Crystal  Space group  System  Functional  Remark  Substitution energy [eV]
Pt3In2  P63/mmc  Ta substituting for In (site 2 of 3), 1 in 16  SG4  doubtful: it includes the strain energy of another functional's geometry  0.75
WTi2C2Si  P6_3/mmc  point defect As_Si, site fraction 1/8  HSE06  -  -0.27
Ca3LaPd4  P4/mmm  point defect Y_Ca (next to 6 Ca and 8 Pd), site fraction 1/12  rev-vdW-DF2  doubtful: it includes the strain energy of another functional's geometry  -0.67
Y2Si2O7  P21/m  Ta substituting for Y, 1 in 8  HSE06  -  6.15
RbKAuSb  P2_1/m  point defect Ca_Rb, site fraction 1/8  AM05  doubtful: it includes the strain energy of another functional's geometry  0.55
HfFe4Al  F-43m  point defect Zr_Hf, site fraction 1/4  PBEsol  -  0.05
CrIr8  I4/mmm  Cu substituting for Ir (next to 1 Cr and 11 Ir), 1 in 24  vdW-DF2  doubtful: it includes the strain energy of another functional's geometry  0.49
RbGaPH  P3m1  point defect Ba_Rb, site fraction 1/9  r²SCAN+SOC  -  0.14
In5GaP5Sb  Pmm2  point defect Se_P (site 3 of 5), site fraction 1/20  r²SCAN  -  0.20
ordered Sn0.125Ge0.4375Si0.4375  Pm  point defect Sb_Sn (next to 3 Ge and 1 Si), site fraction 1/4  LDA  doubtful: it includes the strain energy of another functional's geometry  0.38
Zr2Co6B  Fm-3m  point defect Cu_Co, site fraction 1/24  r²SCAN  -  0.53
Mo6GaSi  Pm-3  point defect In_Si, site fraction 1/4  rev-vdW-DF2  doubtful: it includes the strain energy of another functional's geometry  2.03
InAlSb2  R3m  Zn substituting for Al (site 2 of 2), 1 in 8  PET-OMat-S+D3(BJ) (machine-learned potential)  -  0.28
germanium disulphide  P4_2/nmc  point defect Bi_S, site fraction 1/16  r²SCAN+rVV10  -  1.63
PdSnSe4  C2/m  point defect As_Se (next to 2 Pd and 1 Sn), site fraction 1/24  PET-OMat-S+D3(BJ) (machine-learned potential)  -  0.72
cobalt monoboride  I4_1/amd  point defect Ni_Co, site fraction 1/16  PET-OMat-S (machine-learned potential)  -  0.18
SnB2O3F2  P31m  Al substituting for Sn, 1 in 8  PBEsol  doubtful: it includes the strain energy of another functional's geometry  -0.05
HfSnS4  P3m1  point defect Nb_Hf (site 1 of 2), site fraction 1/6  HSE06+D3(BJ)  doubtful: it includes the strain energy of another functional's geometry  2.62
permingeatite (Cu3SbSe4)  -  point defect In_Sb, site fraction 1/4  AM05  doubtful: it includes the strain energy of another functional's geometry  -1.01
Bi6TeO12  R-3  point defect Sb_Bi, site fraction 1/12  SevenNet-0 (machine-learned potential)  -  -0.09
B20 NiSi  P213  Cu substituting for Ni, 1 in 16  r²SCAN  -  1.65
Pd3Bi3Sb  R-3  point defect Pb_Bi, site fraction 1/12  PBEsol  -  0.04
Li2CdSiO4  Pmn2_1  point defect Sb_Si, site fraction 1/4  PBEsol  doubtful: two programs disagree under PBEsol  6.16
La4SnSe3  I4/mmm  point defect In_Sn, site fraction 1/4  MACE-MPA-0 (machine-learned potential)  -  0.97